First-principles data

formula & symmetry & case & theory & remark & result \\
\hline
O6 Ru1 Sn1 Sr2 & P4/mmm, #123 & at a pressure of 2 GPa & SCAN & not the ground state; doubtful & near-E$_{F}$ spin polarization -95.14 %; largest atomic spin magnetic moment 1.401 Bohr magnetons \\
Ca1 O6 Ru2 Sr1 & P4/mmm, #123 & at a pressure of 8 GPa & r²SCAN & - & near-E$_{F}$ spin polarization -78.04 % \\